Simulation summary

| Formula | Space group | Method | Result |
|---|---|---|---|
| MnCl3 | R-3 | r²SCAN+U+rVV10 | V/N 21.5 A^3/atom |
| GdAu | Cmcm | DFT (r2SCAN) | density 12.23 g/cc; energy relative to competing phases 34 meV/atom; crystal binding energy relative to isolated atoms 4.57 eV per atom; electronic density of states at the Fermi level N(E_F) 0.66 per eV per atom |